Relaxed structures from a DFT study of interstitial H near the interface of amorphous HfO2 on monolayer WS2

They can include metastable forms and reference structures, such as a clean host or a free molecule. Learned potentials proposed many of the starting structures, and made any amorphous part.

A periodic cell (H9Hf46O96S32W16, charge +1), relaxed in HSE06+D3(BJ):
199
Lattice="12.6808 0 0 0 10.9819 0 0 0 19.6542" pbc="T T T"
S 1.325 1.426 1.526
S 4.486 1.431 1.527
S 7.659 1.427 1.509
S 10.847 1.433 1.539
S 2.904 4.168 1.542
S 6.073 4.168 1.516
S 9.264 4.155 1.522
S 12.43 4.159 1.523
S 1.333 6.912 1.512
S 4.478 6.93 1.54
S 7.658 6.916 1.501
S 10.843 6.902 1.493
S 2.919 9.673 1.514
S 6.074 9.673 1.531
S 9.255 9.682 1.52
S 12.438 9.672 1.492
W 9.247 6.001 3.047
W 10.855 8.74 3.033
W 2.903 0.512 3.078
W 6.08 0.515 3.074
W 9.243 0.52 3.065
W 12.428 0.499 3.074
W 1.325 3.251 3.09
W 4.497 3.261 3.078
W 7.664 3.257 3.059
W 10.845 3.262 3.087
W 2.908 6.002 3.082
W 6.08 6.004 3.063
W 12.428 5.999 3.059
W 1.332 8.744 3.053
W 7.659 8.743 3.055
W 4.495 8.756 3.078
S 1.313 1.412 4.627
S 4.492 1.428 4.62
S 7.662 1.435 4.618
S 10.823 1.414 4.627
S 2.919 4.174 4.638
S 6.088 4.18 4.615
S 9.243 4.182 4.617
S 12.426 4.188 4.63
S 1.325 6.922 4.619
S 4.503 6.92 4.622
S 7.669 6.919 4.603
S 10.826 6.916 4.584
S 9.261 9.638 4.57
S 12.431 9.635 4.591
S 2.903 9.658 4.622
S 6.089 9.662 4.627
H 9.018 10.143 6.697
H 5.096 1.276 6.996
H 11.206 7.262 7.002
H 9.089 3.432 7.186
O 2.515 1.904 7.326
O 11.885 10.596 7.316
O 12.096 2.542 7.367
H 6.32 5.443 7.381
O 12.071 7.406 7.396
O 9.146 10.793 7.393
O 6.763 6.287 7.54
Hf 10.761 1.162 7.581
O 3.669 6.559 7.642
O 5.727 1.067 7.694
O 1.63 4.711 7.651
O 8.974 2.843 7.946
O 5.377 3.817 7.852
O 1.774 9.565 7.857
O 4.205 9.893 7.973
Hf 3.642 4.682 8.332
Hf 2.681 0.28 8.367
Hf 1.067 2.853 8.387
O 11.006 4.952 8.361
Hf 12.514 9.158 8.445
O 7.559 8.949 8.507
Hf 0.109 5.76 8.602
Hf 3.239 8.135 8.639
Hf 6.798 2.683 8.676
Hf 6.009 10.187 8.778
O 1.305 7.42 9.094
O 7.481 0.652 9.306
O 0.928 1.05 9.309
Hf 7.21 6.982 9.283
O 10.67 8.827 9.445
Hf 9.075 10.057 9.449
O 10.449 0.705 9.475
O 9.14 6.446 9.457
O 5.295 8.027 9.534
O 2.941 3.208 9.625
O 7.507 4.474 9.581
Hf 9.637 4.422 9.663
O 0.543 4.211 9.928
O 3.731 5.523 10.196
O 3.081 0.18 10.322
O 0.461 9.645 10.349
O 5.959 2.544 10.46
O 12.169 6.527 10.459
O 11.088 3.191 10.651
O 3.058 8.272 10.747
O 5.698 10.584 10.681
O 8.435 8.534 10.888
O 8.511 2.638 10.97
Hf 10.204 7.343 10.999
O 6.487 6.207 11.121
Hf 0.883 7.889 11.205
Hf 1.109 0.502 11.251
Hf 4.622 6.978 11.315
O 8.841 10.925 11.35
Hf 7.037 1.038 11.422
Hf 10.263 1.564 11.353
O 10.254 5.341 11.436
Hf 2.947 3.981 11.497
Hf 6.832 4.141 11.593
Hf 12.19 4.665 11.692
Hf 4.012 10.196 11.847
O 1.511 5.423 11.976
O 1.772 2.283 12.116
O 12 0.737 12.217
O 11.65 8.245 12.156
O 4.889 4.204 12.32
O 5.2 8.615 12.489
O 2.06 10.237 12.505
Hf 8.264 9.293 12.797
O 4.575 0.66 12.983
O 6.872 2.418 13.032
O 9.284 7.394 13.025
O 8.179 4.67 13.058
O 1.54 7.874 13.052
O 3.777 6.526 13.15
O 7.087 10.843 13.164
O 9.794 1.702 13.321
O 12.309 3.57 13.403
O 9.956 9.824 13.552
O 2.781 4.022 13.702
O 12.2 6.139 13.673
Hf 1.792 6.067 14.017
Hf 11.063 7.942 14.095
Hf 11.169 0.362 14.175
Hf 1.33 2.59 14.179
O 6.025 5.961 14.22
Hf 8.536 3.022 14.316
Hf 5.031 7.756 14.347
Hf 5.893 0.895 14.449
Hf 8.06 6.287 14.428
O 7.183 8.312 14.407
Hf 1.607 9.441 14.411
Hf 4.642 4.48 14.476
O 12.255 9.594 14.559
O 1.712 0.535 14.69
O 3.561 9.097 14.853
O 4.784 2.498 15.147
Hf 11.571 4.779 15.208
O 10.007 6.178 15.161
O 12.443 1.752 15.374
O 0.947 4.552 15.35
O 1.348 7.531 15.393
O 7.512 1.782 15.54
O 10.188 3.273 15.48
O 7.815 4.538 15.536
O 3.435 5.832 15.492
O 5.709 10.302 15.666
O 10.177 0.541 15.842
O 9.966 8.705 15.906
O 2.265 2.583 16.134
O 5.24 7.809 16.374
O 11.991 6.528 16.453
O 7.852 6.945 16.5
O 5.287 4.508 16.61
Hf 7.062 8.902 16.608
Hf 1.286 0.714 16.741
O 1.649 9.663 16.659
Hf 3.891 9.501 16.867
Hf 11.226 2.081 17.067
Hf 4.238 2.448 17.117
Hf 10.184 7.113 17.145
O 11.834 4.071 17.183
O 8.08 10.515 17.179
O 3.343 0.526 17.319
Hf 1.23 3.974 17.321
Hf 0.834 7.716 17.273
O 12.07 0.122 17.433
Hf 7.205 5.074 17.355
Hf 10.263 10.179 17.385
Hf 7.75 1.55 17.517
Hf 3.801 5.977 17.468
O 3.063 7.904 17.819
O 5.808 1.565 17.933
O 1.64 5.912 17.874
O 0.553 2.203 18.034
O 11.627 8.449 17.965
O 7.827 3.433 18.146
O 3.255 3.988 18.063
O 9.742 1.267 18.215
O 5.644 9.457 18.153
O 9.163 5.661 18.253
O 8.992 8.517 18.291
O 5.665 6.076 18.535
H 5.825 10.332 18.517
H 9.532 4.878 18.668
H 5.823 6.835 19.1
H 8.885 8.376 19.233

A periodic cell (H9Hf46O96S32W16, net moment 1 μB), relaxed in HSE06+D3(BJ):
199
Lattice="12.6808 0 0 0 10.9819 0 0 0 19.6542" pbc="T T T"
S 1.208 1.393 1.508
S 7.555 1.389 1.546
S 10.74 1.398 1.549
S 5.974 4.125 1.544
S 9.165 4.121 1.539
S 12.338 4.118 1.534
S 1.238 6.861 1.513
S 4.389 6.891 1.55
S 7.565 6.885 1.522
S 10.746 6.863 1.505
S 2.822 9.609 1.494
S 9.149 9.648 1.541
S 12.333 9.632 1.494
S 4.405 1.396 1.577
S 2.822 4.118 1.565
S 5.978 9.653 1.567
W 2.775 0.451 3.025
W 1.234 8.699 3.046
W 10.758 8.701 3.043
W 5.992 0.489 3.136
W 9.153 0.484 3.089
W 12.328 0.463 3.073
W 1.236 3.205 3.102
W 4.411 3.224 3.128
W 7.574 3.225 3.086
W 10.751 3.226 3.098
W 2.816 5.961 3.09
W 5.988 5.971 3.079
W 9.155 5.966 3.065
W 12.335 5.96 3.067
W 4.396 8.722 3.092
W 7.562 8.709 3.08
S 1.231 1.359 4.622
S 10.743 1.381 4.638
S 12.337 4.149 4.637
S 6.007 4.162 4.641
S 9.159 4.151 4.636
S 1.232 6.886 4.621
S 4.404 6.885 4.634
S 7.578 6.883 4.623
S 10.739 6.879 4.599
S 2.797 9.631 4.615
S 9.172 9.598 4.589
S 12.34 9.598 4.589
S 7.59 1.406 4.656
S 2.811 4.144 4.657
S 5.988 9.61 4.659
S 4.494 1.452 4.786
H 5.297 1.969 5.807
H 9.03 10.113 6.696
H 11.275 7.427 6.963
O 2.501 2.032 7.239
H 9.011 3.404 7.162
O 11.894 10.657 7.282
O 12.062 2.57 7.356
O 12.14 7.512 7.372
O 9.151 10.781 7.374
H 6.305 5.423 7.465
Hf 10.727 1.193 7.564
O 1.606 4.764 7.639
O 6.727 6.287 7.581
O 3.642 6.614 7.669
O 5.332 3.869 7.812
O 4.305 9.794 7.844
O 8.946 2.814 7.926
O 1.904 9.774 7.977
Hf 3.088 0.512 8.337
O 5.179 1.091 8.253
Hf 1.051 2.857 8.349
Hf 3.604 4.727 8.311
O 11.005 5.005 8.355
Hf 12.649 9.283 8.42
O 7.562 8.979 8.506
Hf 0.104 5.82 8.584
Hf 6.602 2.593 8.691
Hf 3.25 8.223 8.65
Hf 5.977 10.214 8.865
O 1.29 7.518 9.076
O 7.496 0.675 9.273
O 1.067 1.117 9.314
Hf 7.205 7.049 9.283
O 10.706 8.837 9.426
Hf 9.104 10.053 9.426
O 10.464 0.716 9.46
O 9.106 6.426 9.457
O 2.968 3.208 9.608
O 7.489 4.378 9.589
Hf 9.618 4.404 9.626
O 5.3 8.082 9.591
O 0.558 4.251 9.898
O 3.729 5.53 10.199
O 3.177 0.173 10.34
O 0.448 9.706 10.372
O 12.206 6.542 10.469
O 5.956 2.534 10.55
O 11.106 3.19 10.607
O 3.063 8.279 10.771
O 5.794 10.562 10.797
O 8.457 8.533 10.875
Hf 10.224 7.345 10.959
O 8.554 2.636 11.05
O 6.498 6.213 11.103
Hf 1.181 0.522 11.208
Hf 0.886 7.944 11.195
Hf 10.31 1.563 11.345
Hf 4.625 6.975 11.316
O 8.88 10.92 11.335
O 10.27 5.339 11.395
Hf 7.107 1.059 11.455
Hf 2.978 3.979 11.485
Hf 6.862 4.152 11.587
Hf 12.21 4.666 11.65
Hf 4.051 10.191 11.883
O 1.533 5.394 11.985
O 1.818 2.292 12.119
O 11.65 8.256 12.145
O 12.055 0.765 12.214
O 4.912 4.23 12.323
O 5.229 8.595 12.511
O 2.086 10.233 12.503
Hf 8.286 9.293 12.787
O 9.298 7.395 13.015
O 1.54 7.872 13.045
O 4.573 0.635 13.063
O 6.883 2.427 13.072
O 8.21 4.679 13.066
O 3.786 6.532 13.16
O 7.15 10.866 13.203
O 9.829 1.696 13.324
O 12.332 3.581 13.386
O 9.977 9.828 13.546
O 2.814 4.018 13.708
O 12.218 6.152 13.676
Hf 1.813 6.065 14.004
Hf 11.08 7.944 14.077
Hf 11.207 0.362 14.156
Hf 1.352 2.595 14.162
O 6.052 5.957 14.224
Hf 8.566 3.023 14.31
Hf 8.085 6.29 14.429
Hf 5.048 7.741 14.356
O 7.209 8.315 14.415
Hf 1.633 9.442 14.4
Hf 5.928 0.899 14.47
Hf 4.669 4.473 14.473
O 12.28 9.588 14.553
O 1.734 0.535 14.688
O 3.587 9.097 14.857
O 4.822 2.507 15.166
Hf 11.598 4.785 15.194
O 10.032 6.184 15.159
O 0.972 4.555 15.34
O 12.471 1.759 15.364
O 1.383 7.53 15.39
O 10.219 3.278 15.476
O 7.849 4.54 15.543
O 3.467 5.832 15.495
O 7.554 1.794 15.563
O 5.736 10.305 15.69
O 10.218 0.538 15.831
O 9.99 8.707 15.903
O 2.295 2.587 16.127
O 5.267 7.808 16.384
O 12.022 6.523 16.457
O 7.879 6.949 16.509
O 5.317 4.516 16.624
Hf 7.089 8.906 16.607
Hf 1.315 0.718 16.732
O 1.679 9.667 16.657
Hf 3.92 9.504 16.868
Hf 11.256 2.086 17.053
Hf 4.263 2.452 17.125
Hf 10.217 7.116 17.14
O 11.864 4.074 17.175
O 8.11 10.517 17.189
O 3.368 0.53 17.323
Hf 1.258 3.978 17.309
Hf 0.867 7.718 17.265
O 12.102 0.128 17.431
Hf 7.232 5.077 17.358
Hf 10.297 10.182 17.371
Hf 7.776 1.555 17.53
Hf 3.833 5.981 17.47
O 3.09 7.908 17.821
O 5.831 1.568 17.943
O 1.671 5.913 17.871
O 0.583 2.21 18.025
O 11.664 8.455 17.953
O 3.28 3.991 18.068
O 9.773 1.278 18.206
O 7.846 3.438 18.163
O 5.674 9.448 18.165
O 9.199 5.66 18.252
O 9.04 8.521 18.297
O 5.693 6.083 18.55
H 5.856 10.319 18.536
H 9.569 4.874 18.658
H 5.854 6.853 19.099
H 8.944 8.396 19.241

A periodic cell (H9Hf46O96S32W16, charge -1), relaxed in HSE06+D3(BJ):
199
Lattice="12.6808 0 0 0 10.9819 0 0 0 19.6542" pbc="T T T"
S 11.13 1.51 1.445
S 11.118 6.972 1.445
S 0.044 9.737 1.444
S 1.617 1.507 1.479
S 4.755 1.516 1.51
S 7.912 1.505 1.452
S 0.037 4.243 1.47
S 9.527 4.237 1.459
S 3.191 4.26 1.53
S 6.328 4.259 1.499
S 1.618 6.989 1.493
S 7.908 6.988 1.482
S 3.2 9.746 1.501
S 6.338 9.749 1.513
S 9.53 9.739 1.451
S 4.749 7.02 1.552
W 0.017 0.581 3.006
W 6.352 0.596 3.045
W 9.535 0.592 2.971
W 7.94 3.341 3.007
W 11.115 3.334 3.009
W 0.018 6.073 3.02
W 9.519 6.073 2.999
W 1.602 8.824 3.03
W 7.939 8.825 3.022
W 11.129 8.816 2.98
W 3.175 0.591 3.054
W 1.598 3.328 3.05
W 4.769 3.338 3.07
W 3.179 6.085 3.081
W 6.348 6.083 3.062
W 4.768 8.839 3.08
S 7.988 1.506 4.527
S 11.092 1.495 4.545
S 11.093 6.992 4.532
S 9.553 9.735 4.516
S 1.565 1.488 4.579
S 4.761 1.501 4.607
S 3.177 4.244 4.625
S 6.376 4.247 4.6
S 12.68 4.249 4.578
S 9.529 4.25 4.56
S 1.576 7.001 4.601
S 4.773 7 4.632
S 7.958 6.998 4.58
S 0.008 9.732 4.552
S 3.163 9.744 4.609
S 6.38 9.75 4.609
H 7.056 1.781 6.662
H 9.17 10.161 6.727
H 6.315 1.649 6.764
H 11.239 7.445 6.962
O 2.409 2.04 7.253
O 11.628 10.71 7.305
O 11.929 2.564 7.382
O 12.104 7.566 7.358
O 8.971 10.841 7.375
H 6.222 5.404 7.465
O 1.529 4.756 7.638
O 6.628 6.28 7.564
Hf 10.446 1.355 7.704
O 3.54 6.594 7.694
O 5.286 3.862 7.865
O 4.193 9.788 7.857
O 1.784 9.796 7.969
O 8.895 2.767 8.177
Hf 0.929 2.857 8.337
Hf 3.535 4.687 8.326
O 10.959 5.081 8.295
Hf 3.011 0.539 8.371
O 5.053 1.069 8.366
Hf 12.497 9.384 8.374
O 7.446 8.958 8.525
Hf 0.054 5.853 8.586
Hf 3.132 8.22 8.649
Hf 6.64 2.618 8.72
Hf 5.858 10.199 8.902
O 1.199 7.535 9.112
O 7.389 0.624 9.335
O 0.95 1.131 9.323
Hf 7.101 7.022 9.28
O 9.001 6.415 9.398
O 10.584 8.798 9.409
O 10.374 0.647 9.545
Hf 9.535 4.359 9.461
Hf 8.988 10.023 9.45
O 2.865 3.183 9.623
O 7.396 4.391 9.632
O 5.184 8.056 9.596
O 0.438 4.242 9.877
O 3.625 5.496 10.219
O 3.037 0.164 10.379
O 0.287 9.74 10.356
O 12.123 6.53 10.489
O 5.886 2.521 10.577
O 10.975 3.151 10.557
O 2.957 8.287 10.778
O 5.653 10.524 10.838
Hf 10.11 7.293 10.926
O 8.347 8.491 10.882
O 6.387 6.196 11.122
Hf 1.045 0.517 11.207
O 8.409 2.59 11.157
Hf 0.754 7.994 11.18
O 10.155 5.303 11.345
Hf 4.517 6.961 11.305
Hf 10.168 1.557 11.376
O 8.758 10.876 11.376
Hf 6.975 1.025 11.487
Hf 2.883 3.941 11.5
Hf 6.775 4.126 11.605
Hf 12.079 4.634 11.618
Hf 3.907 10.156 11.903
O 1.412 5.306 12.007
O 1.697 2.267 12.134
O 11.511 8.241 12.143
O 11.931 0.762 12.255
O 4.81 4.179 12.35
O 5.1 8.56 12.536
O 1.918 10.181 12.497
Hf 8.167 9.254 12.792
O 9.168 7.353 13.025
O 1.409 7.825 13.036
O 4.421 0.58 13.116
O 6.739 2.384 13.136
O 8.115 4.638 13.099
O 3.659 6.488 13.142
O 7.017 10.815 13.232
O 9.705 1.648 13.371
O 12.189 3.553 13.383
O 9.849 9.787 13.574
O 2.704 3.966 13.733
O 12.09 6.124 13.685
Hf 1.692 6.02 13.988
Hf 10.951 7.904 14.066
Hf 11.083 0.317 14.173
Hf 1.214 2.562 14.16
O 5.933 5.909 14.229
Hf 8.437 2.974 14.333
Hf 7.962 6.252 14.439
Hf 4.909 7.679 14.358
O 7.079 8.274 14.431
Hf 1.504 9.396 14.399
Hf 5.803 0.856 14.49
Hf 4.559 4.412 14.471
O 12.155 9.535 14.571
O 1.595 0.492 14.692
O 3.463 9.06 14.861
O 4.695 2.46 15.192
Hf 11.473 4.746 15.19
O 9.908 6.148 15.172
O 0.847 4.515 15.339
O 12.343 1.726 15.379
O 1.271 7.486 15.389
O 10.092 3.244 15.502
O 3.365 5.807 15.481
O 7.432 1.749 15.604
O 7.721 4.499 15.562
O 5.609 10.275 15.736
O 10.097 0.497 15.859
O 9.845 8.676 15.925
O 2.164 2.543 16.135
O 5.143 7.767 16.386
O 11.903 6.486 16.462
O 7.749 6.904 16.522
O 5.194 4.468 16.641
Hf 6.971 8.863 16.607
Hf 1.189 0.678 16.736
O 1.559 9.626 16.663
Hf 3.801 9.466 16.871
Hf 11.13 2.049 17.067
Hf 4.136 2.411 17.139
Hf 10.096 7.081 17.14
O 11.742 4.039 17.185
O 7.981 10.474 17.232
O 3.244 0.489 17.338
Hf 1.13 3.938 17.311
Hf 0.746 7.68 17.258
O 11.983 0.089 17.447
Hf 7.11 5.035 17.368
Hf 10.172 10.143 17.399
Hf 3.71 5.941 17.456
Hf 7.653 1.514 17.563
O 2.972 7.867 17.828
O 1.548 5.875 17.866
O 5.706 1.548 17.976
O 0.46 2.171 18.04
O 11.544 8.423 17.958
O 3.149 3.953 18.071
O 9.658 1.238 18.233
O 7.739 3.403 18.183
O 5.552 9.359 18.192
O 9.083 5.628 18.255
O 8.913 8.47 18.316
O 5.566 6.062 18.542
H 9.461 4.838 18.648
H 5.754 10.21 18.595
H 5.709 6.89 19.008
H 8.784 8.266 19.242

A periodic cell (H9Hf46O96S32W16, charge -1), relaxed in HSE06+D3(BJ):
199
Lattice="12.6808 0 0 0 10.9819 0 0 0 19.6542" pbc="T T T"
S 1.395 1.337 1.529
S 4.547 1.342 1.537
S 7.715 1.337 1.506
S 10.911 1.343 1.529
S 6.13 4.08 1.524
S 9.321 4.069 1.513
S 12.498 4.075 1.521
S 1.4 6.825 1.523
S 7.715 6.828 1.512
S 10.906 6.816 1.497
S 2.985 9.584 1.531
S 6.134 9.576 1.544
S 9.318 9.585 1.529
S 12.504 9.579 1.499
S 2.971 4.08 1.555
S 4.537 6.844 1.56
W 9.309 5.908 3.047
W 10.918 8.652 3.042
W 2.968 0.425 3.092
W 6.141 0.425 3.079
W 9.308 0.432 3.057
W 12.49 0.412 3.071
W 1.386 3.161 3.095
W 4.561 3.168 3.093
W 7.727 3.167 3.06
W 10.904 3.176 3.076
W 2.97 5.913 3.096
W 6.142 5.912 3.074
W 12.491 5.911 3.062
W 1.395 8.657 3.065
W 4.557 8.667 3.099
W 7.722 8.653 3.069
S 1.368 1.323 4.631
S 4.56 1.337 4.642
S 7.731 1.34 4.611
S 10.887 1.334 4.617
S 2.977 4.081 4.649
S 6.158 4.086 4.625
S 9.308 4.09 4.616
S 12.48 4.097 4.627
S 1.382 6.832 4.629
S 4.568 6.826 4.639
S 7.736 6.824 4.613
S 10.887 6.823 4.588
S 2.962 9.572 4.639
S 6.155 9.577 4.642
S 9.326 9.559 4.581
S 12.491 9.555 4.599
H 9.087 10.236 6.688
H 11.328 7.369 6.942
H 7.406 2.502 7.089
O 2.458 1.954 7.223
O 12.195 2.543 7.279
O 11.918 10.594 7.269
H 6.281 5.465 7.396
O 12.18 7.481 7.371
O 9.197 10.877 7.393
Hf 10.83 1.225 7.64
H 8.58 2.688 7.648
O 1.56 4.772 7.596
O 6.652 6.343 7.558
O 3.557 6.728 7.551
O 5.158 3.996 7.69
O 4.261 9.754 7.865
O 1.86 9.703 8.006
O 9.485 2.818 8.066
Hf 3.51 4.88 8.246
Hf 2.989 0.431 8.334
O 5.012 1.051 8.294
Hf 1.103 2.853 8.344
O 11.061 5.044 8.399
O 7.526 9.025 8.467
Hf 12.588 9.25 8.454
Hf 6.23 2.628 8.59
Hf 0.117 5.833 8.613
Hf 3.229 8.209 8.727
Hf 5.927 10.218 8.886
Hf 7.169 7.11 9.242
O 1.28 7.501 9.154
O 7.417 0.68 9.286
O 1.029 1.122 9.326
O 9.034 6.39 9.428
O 10.641 8.796 9.395
Hf 9.078 10.091 9.412
O 10.562 0.628 9.528
O 3.014 3.267 9.54
O 7.452 4.25 9.493
Hf 9.583 4.352 9.541
O 5.26 8.077 9.625
O 0.683 4.265 9.992
O 3.559 5.689 10.114
O 3.104 0.129 10.345
O 0.404 9.691 10.406
O 12.143 6.541 10.477
O 5.864 2.545 10.604
O 11.12 3.184 10.58
O 8.403 8.547 10.841
O 5.726 10.571 10.813
Hf 10.153 7.318 10.929
O 3.046 8.273 10.883
O 6.495 6.196 11.017
O 8.534 2.66 11.113
Hf 1.124 0.511 11.224
Hf 0.843 7.915 11.239
Hf 10.275 1.58 11.344
O 8.849 10.936 11.32
Hf 7.056 1.091 11.404
Hf 2.783 4.061 11.375
O 10.211 5.319 11.388
Hf 4.612 6.877 11.387
Hf 6.82 4.152 11.503
Hf 12.136 4.684 11.644
Hf 3.989 10.129 11.867
O 1.446 5.544 11.998
O 1.741 2.334 12.082
O 11.572 8.25 12.133
O 4.798 4.482 12.183
O 12.015 0.787 12.25
O 5.254 8.569 12.485
O 2.032 10.261 12.535
Hf 8.227 9.325 12.756
O 8.121 4.714 13.047
O 9.224 7.414 12.993
O 4.475 0.562 13.102
O 6.779 2.471 13.064
O 1.448 7.922 13.104
O 7.105 10.91 13.172
O 9.788 1.714 13.334
O 3.723 6.615 13.262
O 12.276 3.624 13.382
O 9.914 9.852 13.541
O 2.739 4.064 13.637
O 12.154 6.194 13.717
Hf 1.741 6.108 14.034
Hf 1.293 2.632 14.142
Hf 11.007 7.976 14.057
Hf 11.149 0.382 14.165
O 5.988 6.024 14.221
Hf 8.496 3.05 14.267
Hf 5.857 0.926 14.429
Hf 4.586 4.546 14.412
Hf 8.029 6.312 14.409
Hf 5.04 7.842 14.367
O 7.189 8.359 14.427
Hf 1.571 9.482 14.427
O 12.214 9.605 14.566
O 1.666 0.573 14.693
O 3.527 9.125 14.872
O 4.758 2.569 15.103
Hf 11.529 4.817 15.208
O 9.975 6.233 15.16
O 0.904 4.574 15.335
O 12.412 1.8 15.36
O 1.335 7.559 15.437
O 7.502 1.824 15.535
O 10.149 3.316 15.467
O 7.801 4.567 15.522
O 3.354 5.767 15.536
O 5.7 10.3 15.651
O 10.159 0.572 15.842
O 9.919 8.752 15.915
O 2.247 2.629 16.107
O 5.218 7.831 16.405
O 11.961 6.538 16.506
O 7.823 6.971 16.506
O 5.271 4.543 16.605
Hf 7.054 8.939 16.614
Hf 1.271 0.761 16.733
O 1.623 9.706 16.684
Hf 3.867 9.533 16.877
Hf 11.202 2.117 17.048
Hf 4.223 2.512 17.072
Hf 10.149 7.154 17.14
O 11.811 4.094 17.18
O 8.058 10.558 17.199
O 3.331 0.571 17.292
Hf 1.211 4.013 17.303
Hf 7.182 5.101 17.337
Hf 0.806 7.745 17.295
O 12.051 0.168 17.431
Hf 10.242 10.218 17.382
Hf 7.733 1.597 17.495
Hf 3.781 6.001 17.473
O 3.039 7.935 17.834
O 5.784 1.608 17.893
O 1.614 5.939 17.899
O 0.549 2.245 18.027
O 11.588 8.502 17.966
O 3.234 4.015 18.065
O 9.724 1.316 18.21
O 7.804 3.47 18.154
O 9.149 5.689 18.249
O 5.618 9.526 18.156
O 8.947 8.548 18.291
O 5.651 6.084 18.544
H 5.796 10.418 18.48
H 9.518 4.902 18.654
H 5.811 6.833 19.121
H 8.84 8.423 19.235

A periodic cell (H8Hf46O96S32W16), relaxed in r2SCAN+rVV10:
198
Lattice="12.6808 0 0 0 10.9819 0 0 0 19.6542" pbc="T T T"
S 1.387 1.513 1.532
S 4.536 1.519 1.536
S 7.705 1.515 1.509
S 10.903 1.52 1.526
S 9.313 4.235 1.513
S 12.493 4.242 1.52
S 6.123 4.252 1.524
S 1.396 6.997 1.514
S 4.533 7.018 1.55
S 7.704 6.995 1.495
S 10.903 6.98 1.477
S 2.981 9.761 1.524
S 6.123 9.762 1.537
S 9.315 9.768 1.502
S 12.505 9.759 1.484
S 2.965 4.255 1.555
W 9.302 6.082 3.048
W 10.922 8.82 3.029
W 2.961 0.6 3.106
W 6.128 0.603 3.093
W 9.302 0.609 3.067
W 12.479 0.587 3.084
W 1.381 3.336 3.111
W 4.553 3.342 3.108
W 7.72 3.347 3.076
W 10.896 3.348 3.092
W 2.967 6.089 3.107
W 6.133 6.089 3.083
W 12.485 6.082 3.068
W 1.39 8.831 3.069
W 4.552 8.841 3.105
W 7.715 8.825 3.058
S 7.716 1.52 4.644
S 9.303 4.273 4.641
S 7.731 7.003 4.626
S 10.88 6.997 4.595
S 9.332 9.713 4.564
S 12.485 9.723 4.617
S 1.357 1.495 4.659
S 4.549 1.512 4.672
S 10.872 1.508 4.651
S 2.974 4.259 4.68
S 6.148 4.268 4.652
S 12.473 4.272 4.657
S 1.376 7.006 4.65
S 4.562 7.005 4.665
S 2.957 9.742 4.66
S 6.155 9.748 4.659
H 9.199 10.248 6.485
H 11.239 7.453 6.991
H 8.072 0.176 7.141
O 2.519 2.065 7.236
O 8.995 10.877 7.224
O 11.558 10.69 7.309
O 12.056 2.61 7.384
H 6.286 5.388 7.421
O 12.121 7.57 7.366
O 6.657 6.281 7.546
O 1.604 4.781 7.628
Hf 10.584 1.451 7.702
O 3.619 6.616 7.671
O 5.35 3.846 7.815
O 4.255 9.783 7.827
O 1.826 9.813 7.935
O 8.948 2.738 8.119
Hf 3.1 0.532 8.325
O 5.19 1.057 8.272
Hf 3.616 4.71 8.293
O 11.01 5.051 8.289
Hf 1.063 2.876 8.364
Hf 12.544 9.389 8.365
O 7.554 8.959 8.488
Hf 0.102 5.85 8.567
Hf 3.18 8.229 8.634
Hf 6.679 2.596 8.675
Hf 5.926 10.158 8.892
O 1.248 7.541 9.082
O 7.502 0.581 9.215
O 1.006 1.113 9.285
Hf 7.168 6.992 9.262
O 9.077 6.423 9.395
O 10.656 8.791 9.429
O 10.413 0.639 9.517
Hf 9.577 4.354 9.463
Hf 9.06 9.986 9.521
O 2.954 3.181 9.598
O 7.44 4.419 9.583
O 5.271 8.085 9.58
O 0.538 4.254 9.88
O 3.704 5.513 10.185
O 3.131 0.173 10.329
O 0.354 9.737 10.337
O 5.956 2.511 10.524
O 11.065 3.141 10.499
O 12.165 6.524 10.474
O 3.021 8.292 10.758
O 5.747 10.559 10.816
O 8.403 8.497 10.889
Hf 10.173 7.272 10.958
O 8.487 2.607 11.082
O 6.462 6.209 11.115
Hf 1.115 0.522 11.183
Hf 0.807 7.982 11.166
Hf 10.254 1.565 11.349
O 10.206 5.272 11.341
Hf 4.584 6.975 11.295
O 8.822 10.887 11.376
Hf 7.059 1.046 11.484
Hf 2.944 3.963 11.477
Hf 6.835 4.141 11.576
Hf 12.151 4.631 11.611
Hf 3.985 10.172 11.879
O 1.48 5.341 11.984
O 1.759 2.282 12.096
O 11.577 8.251 12.141
O 12.003 0.757 12.227
O 4.876 4.19 12.316
O 5.188 8.585 12.515
O 2.001 10.203 12.472
Hf 8.218 9.253 12.812
O 9.24 7.344 13.015
O 1.468 7.846 13.019
O 4.483 0.602 13.091
O 6.807 2.395 13.093
O 8.172 4.642 13.071
O 3.72 6.514 13.119
O 7.085 10.833 13.229
O 9.761 1.659 13.338
O 12.248 3.541 13.358
O 12.143 6.118 13.64
O 9.91 9.792 13.567
O 2.772 3.977 13.708
Hf 1.763 6.037 13.978
Hf 1.287 2.566 14.142
Hf 11.026 7.9 14.083
Hf 11.143 0.329 14.162
O 5.991 5.918 14.207
Hf 8.496 2.982 14.322
Hf 4.977 7.698 14.35
Hf 8.019 6.251 14.425
O 7.146 8.281 14.426
Hf 1.573 9.416 14.38
Hf 5.857 0.857 14.491
Hf 4.626 4.418 14.465
O 12.218 9.548 14.575
O 1.673 0.513 14.668
O 3.53 9.081 14.842
O 4.76 2.469 15.179
Hf 11.53 4.748 15.163
O 9.956 6.128 15.16
O 0.908 4.533 15.314
O 12.406 1.737 15.364
O 1.358 7.502 15.37
O 10.15 3.242 15.488
O 7.767 4.496 15.547
O 3.429 5.815 15.466
O 7.487 1.755 15.584
O 5.673 10.274 15.722
O 10.149 0.508 15.841
O 9.877 8.679 15.91
O 2.231 2.565 16.119
O 11.957 6.553 16.371
O 5.206 7.763 16.376
O 7.815 6.9 16.509
O 5.256 4.48 16.632
Hf 7.049 8.86 16.616
O 1.616 9.645 16.643
Hf 1.246 0.696 16.722
Hf 3.866 9.486 16.86
Hf 11.186 2.071 17.058
Hf 4.196 2.432 17.134
Hf 10.145 7.079 17.126
O 11.796 4.082 17.164
Hf 0.801 7.709 17.238
O 8.042 10.49 17.213
O 3.305 0.505 17.323
Hf 1.193 3.962 17.292
O 12.041 0.098 17.429
Hf 7.164 5.045 17.364
Hf 3.775 5.969 17.448
Hf 10.227 10.152 17.386
Hf 7.708 1.526 17.55
O 1.593 5.903 17.84
O 3.034 7.891 17.817
O 5.763 1.551 17.967
O 0.508 2.196 18.023
O 11.586 8.427 17.951
O 3.209 3.979 18.067
O 9.717 1.254 18.224
O 7.795 3.413 18.183
O 5.619 9.362 18.181
O 9.142 5.635 18.256
O 8.942 8.473 18.296
O 5.629 6.088 18.541
H 5.823 10.212 18.598
H 9.518 4.839 18.651
H 5.78 6.926 18.996
H 8.819 8.261 19.226
